First-principles data

Compound	System	Theory	Remark	Energy gain per atom on clustering of isolated adatoms (positive if clustering is favourable) [eV]	Energy per atom relative to the bulk metal [eV]	Mean adsorption energy per atom relative to free atoms (positive = exothermic) [eV]
3-atom Ru cluster on the bare, p(2×2)-reconstructed Si(100) surface with buckled dimers	lowest-energy isomer located, incl. any surface reaction	PBEsol	the same calculation in r2SCAN+rVV10 missed its lab check; an atom lies within the surface; it reacts with the surface, and a lower structure may well be missing	1.66	0.00	7.76
2-atom Ta cluster on TiN(111) capped by 1 ML NH occupying the N sites of the following layer	lowest-energy isomer located, incl. any surface reaction	PBEsol	the same calculation in r2SCAN+rVV10 missed its lab check; it reacts with the surface, and a lower structure may well be missing; an idealized termination	-0.29	0.41	8.52